Computed values

Q: What does GGA-PBEsol give for the (100) surface of Ga5As3Sb2 in I-4m2 (4.1 Å film)?
A: The E_vac − E_VBM is 4.85 eV.

Task: estimate the r²SCAN+SOC result for Sc₂RuIr in Fm-3m, No. 225.
Answer: atomic volume 16.4 Å³/atom